Calculated properties

Formula & Space group & Theory & Density of states within about 0.2 eV of the Fermi energy [states/eV per atom] \\
\hline
ordered PbSi$_{0.5}$Ge$_{1.5}$ & Cm, no. 8 & GGA-PBEsol & 0.115 \\